Computed values

formula, space group, functional, result
Ti2Nb3Zn3, Pmmm, r2SCAN meta-GGA, E_form -0.12 eV/atom
CuSr2Ba2, P4/mmm, r2SCAN meta-GGA, Bader partial charge averaged over Ba sites 0.46 e; Bader partial charge averaged over Sr sites 0.60 e; Bader partial charge averaged over Cu sites -2.11 e
Sc2SeS2, Immm, r2SCAN shifted to the HSE06 gap, refractive index n (λ → ∞) 2.66; optical dielectric constant 7.09; refractive index n (λ = 589 nm) 2.96; static electronic birefringence 0.183; birefringence (λ = 589 nm) 0.277; optical absorption edge at 1 μm⁻¹ (direct transitions only) 2.60 eV
TiPrCsS4, P2_1/m, r2SCAN+rVV10 shifted to the HSE06 gap, "RI (λ = 589 nm, ⊥ ab plane) 2.34; refractive index at 589 nm for light polarized along b 2.39; refractive index na at 589 nm 2.48"
ZnRuNiHf, Pmmm, r2SCAN meta-GGA, avg. Im ε_inter for λ from 800 to 2500 nm 32
Au2PtCs5, Pbam, r2SCAN meta-GGA, plasma frequency 1.62 eV; Fermi-surface rms average of vF 2.86 ×10⁵ m/s; electrical resistivity times electron MFP 55.9 ×10⁻¹⁶ Ω m²; min. plasma freq. 1.02 eV; plasma frequency along the direction where it is highest 2.35 eV; ρλ along the most favorable axis 27.6 ×10⁻¹⁶ Ω m²
Ni2La, C2/m, r2SCAN meta-GGA, Bader partial charge averaged over La sites 1.29 e; Bader partial charge averaged over Ni sites -0.65 e
WTaSi, Pnma, r2SCAN meta-GGA, EFG Vzz (Ta) 7.32 ×10²¹ V/m²; EFG asymmetry (Ta) 0.16; modulus of the tantalum nuclear quadrupole coupling e²Qq/h 561 MHz; highest zero-field quadrupole resonance frequency of the Ta nuclei 120 MHz; EFG Vzz (W) -15.7 ×10²¹ V/m²; EFG asymmetry (W) 0.33